| compound | space group | case | theory | maximum distance from Sn to its first-shell neighbors [Å] | relative volume variation [%] |
|---|---|---|---|---|---|
| Cu2CdSnS2Te2 | Fmm2 | at 2 GPa | r²SCAN | 2.722 | -3.173 |